Computed values

Calculations on a Ge vacancy near the interface of coherently strained Ge on Si(001) (8.0 Å on the Ge side of interface 1, site bonded to 4 Ge atoms) with r2SCAN meta-GGA (remark: one site in one model; the same calculation in HSE06 missed its lab check) yield a (-1/-2) charge transition level above the Ge VBM of 0.06 eV.
With HSE06 hybrid DFT, we obtain for interstitial Fe near the Si4O5N2/Si(001) interface (0.2 Å into the Si from interface 2, bonded to 1 N + 4 Si at charge +2, bonded to 1 N + 5 Si at charge -1, Fermi level at the VBM of Si, against bcc Fe) (remark: one site in one model; includes a wider rearrangement of the stack; not converged with the cell's size; a hybrid's energy for a metal is a doubtful reference; not checked against measurements) an E^f (q = +2) of 2.25 eV and an E^f (q = -1) of 4.35 eV.
Calculations on the dissociation of aqueous [Sc(H3SiO4)(H2O)5]²⁺ into [Sc(H3SiO4)(OH)(H2O)4]⁺ and H⁺ (ligand, in any protonation state: silicate) with ωB97M-V/SMD//B3LYP-D4 with 12 explicit outer waters plus a DLPNO-CCSD(T) correction found without them (remark: the same calculation in ωB97M-V/SMD missed its lab check; the method's mean absolute error on like measurements is 1.9 log units) yield a −log Ka at 25 °C of 2.7.
Calculations on an O atom (bonded to 3 In; 3.93 Å from the defect) at an O vacancy (charge 0; the missing O was bonded to 3 In; nearest metals In at 1.5 Å, In at 2.3 Å, In at 2.8 Å, In at 3.8 Å and In at 3.9 Å) in amorphous 4:1:1 indium-gallium-zinc oxide with LAK on r²SCAN geometries (remark: such values missed their lab check; a learned potential made the glass; includes a lasting rearrangement of the glass) yield a ¹⁷O quadrupole coupling C_Q (eQV_zz/h) of 5.08 MHz.
Calculations on the reaction O-H* + O-In(acac)2* → (O)2In(acac)* + Hacac (later ligand exchange; following O-H* + In(acac)3 → O-In(acac)2* + Hacac; the grafted In is bonded to one O and one OH of the surface) on hydroxylated cubic bixbyite In2O3(111) with 3.4 bridging OH groups per nm² (periodic surface cell, 1.78 nm²) with ωB97M-V//r²SCAN+rVV10 (remark: not checked against measurements; may be largely strain) yield an overall reaction energy, products separated of 2.69 eV, a reaction energy, final state = products on the surface before desorption of 1.57 eV and a desorption energy of the gaseous product of 1.13 eV.
With GGA-PBEsol, we obtain for a single Bi adatom on Ir(111) (unreacted with the surface) (remark: the same calculation in r2SCAN+rVV10 missed its lab check) a binding energy relative to the free atom (positive = bound) of 4.61 eV.
Calculations on antipolar orthorhombic Pbca ZrO2 (epitaxially strained to the (011) plane of the polar phase at +2% biaxial strain, in its own lowest-energy orientation) with r²SCAN+rVV10 yield a volume/cation of 34.50 Å^3 and a σin-plane, mean (+ tensile, − compressive) of 8.5 GPa.
With optB88-vdW//rev-vdW-DF2, we obtain for Ni(iPr-amd)2 adsorbed on Ni/Si-terminated NiSi(111) precovered with 3.9 Cl per nm² (1.54 nm² cell, iPr-amd: N,N'-diisopropylacetamidinate) (remark: the same calculation in rev-vdW-DF2 missed its lab check on clean surfaces; the surface itself rearranges; the layer rearranges into a higher form than its reference, and a lower one may exist; an adsorbed state may be short-lived; the search may have missed a lower arrangement of the layer; it binds differently on the clean surface) an adsorption energy penalty vs. the clean surface (positive = weaker binding) of 1.17 eV.
With RPBE//rev-vdW-DF2, we obtain for CH3CH2O adsorbed on Ru(0001) precovered with 1.3 hfac per nm² (1.59 nm² cell, hfac: hexafluoroacetylacetonate) (remark: the same calculation in rev-vdW-DF2 missed its lab check on clean surfaces; the clean surface's cell may differ in width) an adsorption energy penalty vs. the clean surface (positive = weaker binding) of -0.18 eV.
With LAK on r²SCAN geometries, we obtain for an O atom (bonded to 1 In, 1 Ga and 2 Zn; 2.87 Å from the defect) at an O vacancy holding one H (charge -1; as H on metal; the missing O was bonded to 1 In, 1 Ga and 2 Zn; nearest metals Ga at 1.7 Å, Zn at 1.9 Å, In at 2.1 Å, Zn at 2.2 Å and Zn at 3.4 Å) in amorphous InGaZnO4 generated with a cooling rate of 270 K/ps (remark: such values missed their lab check; a learned potential made the glass; metals trap two of the electrons, and in HSE06 such forms are almost never as stable as charge +1) a ¹⁷O quadrupole coupling C_Q (eQV_zz/h) of 3.08 MHz.
Calculations on an O atom (bonded to 2 In and 2 Zn at 1.99 to 2.34 Å) in amorphous 5:1:6 indium-gallium-zinc oxide (undefected host, quenched structure no. 6) with r2SCAN meta-GGA (remark: such values missed their lab check; a learned potential made the glass) yield a ¹⁷O quadrupole coupling C_Q (eQV_zz/h) of -2.08 MHz and an asymmetry ηQ of the quadrupole coupling tensor of 0.76.
Calculations on the nearest metal to an H on metal at an O vacancy holding one H (charge -1; with two electrons trapped on metals) in amorphous In-Ga-Zn oxide (In:Ga:Zn = 3:1:1) with HSE06 ΔSCF on r²SCAN geometries (remark: not checked against measurements; a learned potential made the glass; most sites may ionize in a larger cell; some sites aren't minima in HSE06; some sites include a lasting rearrangement of the glass; most sites are probably less stable than at charge +1) yield a 1σ spread of the Zn 2p core-level binding-energy shift over 14 sites where that atom is Zn of 0.30 eV.
With HISS, we obtain for a Ga dangling bond (backed by two As and one O) with Ge in place of the Ga near the interface of Al2O3 on cation-terminated In0.5Ga0.5As(001) (interface 2: In0.5Ga0.5As(001)/Al2O3, lower In0.5Ga0.5As face, cation termination, 0.3 Å into In0.5Ga0.5As) (remark: one site in one model; a hybrid's energy for a metal is a doubtful reference; not checked against measurements) a passivation reaction energy (negative if exothermic) exchanging atoms with Ge and α-Ga (Fermi level at mid-gap of In0.5Ga0.5As) of 1.12 eV.
Calculations on an adlayer of vtms on Al/Cu-terminated θ-CuAl2(101) (1.41 nm² cell, vtms: vinyltrimethylsilane, SiC5H12) with RPBE//rev-vdW-DF2 (remark: not checked against measurements) yield an adsorption energy per adsorbate averaged over the adlayer, 0.7 per square nanometre, negative if bound of 0.17 eV, an adsorption energy per adsorbate averaged over the adlayer, 1.4 per square nanometre, negative if bound of 0.37 eV, an adsorption energy per adsorbate averaged over the adlayer, 2.1 per square nanometre, negative if bound of 0.39 eV and an adsorption energy per adsorbate averaged over the adlayer, 2.8 per square nanometre, negative if bound of 0.62 eV.
Calculations on a parallel bilayer of H-WTe2 on HfS2 in AbC BcB stacking (sites lettered from the bottom, anions in capitals, strained to a common lattice) with HSE06 on r²SCAN+rVV10 geometries (remark: not checked against measurements; rough, as the gap is nearly or fully closed) yield a calculated band gap of 0.1 eV.
Calculations on indium on the hafnium site near the interface of a-HfO2 on a-In3GaZn2O8 (at a depth of 1.2 Å in amorphous HfO2 from interface 1, 6-fold coordinated by O) with HSE06 hybrid DFT (remark: one site in one model; shallow levels aren't counted) yield a stable charge state q for any EF in the a-In3GaZn2O8 gap of -1 e.
With r²SCAN+rVV10, we obtain for the antipolar Pbca phase of ZrO2 with 3.12% cation-site La and 1.56% anion-site H substitution (no applied stress, one SQS realization with cell contents Zr31LaO63H) an effective coordination number (ECN) of La of 7.0, an average bond length of La of 2.365 Å, an effective coordination number (ECN) of Zr of 6.8, an average bond length of Zr of 2.149 Å, an effective coordination number (ECN) of O of 3.4 and an average bond length of O of 2.150 Å.
With optB88-vdW//rev-vdW-DF2, we obtain for SiCl adsorbed on Ni-terminated δ-Ni2Si(100) (axes b < a < c) precovered with 9.6 SiCl per nm² (cell cross-section 1.05 nm^2) (remark: the same calculation in rev-vdW-DF2 missed its lab check on clean surfaces; the surface itself rearranges; the layer rearranges into a higher form than its reference, and a lower one may exist; an adsorbed state may be short-lived) a formation energy referenced to gas-phase SiH4, HCl and H2 of 1.26 eV and an adsorption energy penalty vs. the clean surface (positive = weaker binding) of 2.92 eV.
With a mean-field microkinetic model on r²SCAN+rVV10//rev-vdW-DF2 (worse than guessing on published processes), we obtain for three-reactant thermal ALD of tungsten on the W(110) facet, with a W(CO)6 dose, then a NH3 dose, then a H2 dose (doses: 10 Pa for 2 s then 100 Pa for 10 s then 100 Pa for 10 s, with 5 s purges) (remark: this model missed its lab check; the model has no sink for the precursor's carbon, so any that stays limits growth; saturation is unsure, as dense layers rebuild the surface; no growth of W, with solid WC favoured; that may be false, as this functional puts deposition too far uphill) a net growth per cycle (GPC) of W at 100 °C of 0.00 atoms/nm², a net growth per cycle (GPC) of W at 200 °C of 0.00 atoms/nm² and a net growth per cycle (GPC) of W at 400 °C of 0.00 atoms/nm².
Calculations on the mean spectrum of 8 random O atoms in amorphous indium zinc oxide with an atomic In:Zn ratio of 1:3 (quenched structure 6, no defects, broadening of 1 eV, energy axis shifted so the ZnO peak matches experiment) with LAK with a full core hole on r²SCAN geometries (remark: not checked against measurements; a learned potential made the glass) yield an O K-edge XANES peak cross-section (only peak) of 0.92 Mb.
With r2SCAN meta-GGA, we obtain for the bound P–vacancy pair, with the vacancy on the Ru site, in Ru2Al3 (I4/mmm) (P with 4 Ru and 5 Al neighbors, one Al leaving its site to form the antisite Al_Ru) a P vibrational energy ħω (lowest of three modes, frozen host lattice) of 40 meV, a ħω_2 of P in the frozen host (ω1 ≤ ω2 ≤ ω3) of 40 meV and a highest P vibrational frequency ħω in the rigid-lattice approximation of 41 meV.
Calculations on C on Si's site in beta-Si3N4 (P63/m) (net spin 1 μB at charge -1 and 0 μB at charge -2) with r2SCAN meta-GGA (remark: one charge is never the lowest (negative U); such barriers missed their lab check, and real ones can be far lower) yield a classical electron capture barrier at charge -1 from the configuration coordinate diagram of 0.02 eV, a Marcus electron-capture barrier, q = -1 of 0.02 eV and a Marcus-theory energy barrier to hole capture, initial charge -2 of 0.48 eV.
With r2SCAN meta-GGA, we obtain for the point defect Mg_{Al} in vanadium aluminium carbide (P6_3/mmc) a Mg magnetic moment of 0 μB, a defect relaxation volume of 4.0 Å^3, a shortest Mg-V interatomic distance of 2.76 Å and a shortest Mg-Al interatomic distance of 2.88 Å.
Calculations on one CO2 molecule in amorphous TiSi2O6 (at one cell's lowest site, centred 2.62 Å from the nearest atom of the undisturbed glass, closest contact O to Ti 2.28 Å) with r²SCAN on r²SCAN+rVV10 geometries (remark: not checked against measurements; a learned potential made the glass; bonds of the glass change; for the intact gas, which may also react with the glass; counted from a lower form of the glass) yield an E_sol (vs. free gas, < 0 if bound) of 0.01 eV.